Calculated properties

r2SCAN+U, scaled to measurement run on CaSO4 (Cmcm) finished: r²SCAN+U emission energy E_em of Mn²⁺ = 2.13 eV
r2SCAN+U, scaled to measurement run on CaSbS2Br (C2/m) finished: r²SCAN+U emission energy E_em of Mn²⁺ = 1.87 eV
r2SCAN+U, scaled to measurement run on CaB2O4 (Pbcn) finished: r²SCAN+U emission energy E_em of Mn²⁺ = 2.34 eV
r2SCAN+U, scaled to measurement run on Cs4Mg3Cl10 (I4/mmm) finished: r²SCAN+U emission energy E_em of Mn²⁺ = 2.21 eV
r2SCAN+U, scaled to measurement run on Ag2MgSiS4 (Pc) finished: r²SCAN+U emission energy E_em of Mn²⁺ = 2.15 eV
r2SCAN+U, scaled to measurement run on Mg2Al2Se5 (P-3m1) finished: r²SCAN+U emission energy E_em of Mn²⁺ = 1.74 eV
r2SCAN+U, scaled to measurement run on Ba2MgTeO6 (Fm-3m) finished: r²SCAN+U emission energy E_em of Mn²⁺ = 2.25 eV
r2SCAN+U, scaled to measurement run on afwillite (Ca3Si2O6(OH)2·2H2O) finished: r²SCAN+U emission energy E_em of Mn²⁺ = 2.16 eV
r2SCAN+U, scaled to measurement run on K2MgMo2O8·2H2O (P-1) finished: r²SCAN+U emission energy E_em of Mn²⁺ = 1.69 eV
r2SCAN+U, scaled to measurement run on Ba3MgTa2O9 (P63/mmc) finished: r²SCAN+U emission energy E_em of Mn²⁺ = 1.70 eV
r2SCAN+U, scaled to measurement run on Cd3ClF5 (P2/m) finished: r²SCAN+U emission energy E_em of Mn²⁺ = 2.05 eV
r2SCAN+U, scaled to measurement run on CdC4N2H10Cl4F6 (C2/c) finished: r²SCAN+U emission energy E_em of Mn²⁺ = 2.01 eV
r2SCAN+U, scaled to measurement run on Ca4NF5 (Immm) finished: r²SCAN+U emission energy E_em of Mn²⁺ = 1.84 eV
r2SCAN+U, scaled to measurement run on SrMgAs2O7 (P21/c) finished: r²SCAN+U emission energy E_em of Mn²⁺ = 1.79 eV
r2SCAN+U, scaled to measurement run on perovskite CaTiO3 (Pnma) (remark: relaxed in a mixed state, so perhaps too high) finished: r²SCAN+U emission energy E_em of Mn²⁺ = 2.47 eV
r2SCAN+U, scaled to measurement run on ordered Mg0.8Zn0.2Se (Cmc21), ion: Mn2+ finished: r²SCAN+U emission energy E_em of Mn²⁺ = 2.341 eV
r2SCAN+U, scaled to measurement run on CaTi3O7 (Pnma) finished: r²SCAN+U emission energy E_em of Mn²⁺ = 1.93 eV
r2SCAN+U, scaled to measurement run on CdAl2Br8 (Pc) finished: r²SCAN+U emission energy E_em of Mn²⁺ = 2.07 eV
r2SCAN+U, scaled to measurement run on ordered Mg0.5Zn0.5Se (Pmn21) finished: r²SCAN+U emission energy E_em of Mn²⁺ = 2.33 eV
r2SCAN+U, scaled to measurement run on Sr4CdO5 (R-3m) finished: r²SCAN+U emission energy E_em of Mn²⁺ = 1.86 eV
r2SCAN+U, scaled to measurement run on SrZnF4 (I41/a) finished: r²SCAN+U emission energy E_em of Mn²⁺ = 2.14 eV
r2SCAN+U, scaled to measurement run on Zn3In2F8 (C2/m) finished: r²SCAN+U emission energy E_em of Mn²⁺ = 1.98 eV
r2SCAN+U, scaled to measurement run on ZnBeGe2N4 (Pc) finished: r²SCAN+U emission energy E_em of Mn²⁺ = 2.03 eV
r2SCAN+U, scaled to measurement run on MgP2O6 (C2/c) finished: r²SCAN+U emission energy E_em of Mn²⁺ = 2.03 eV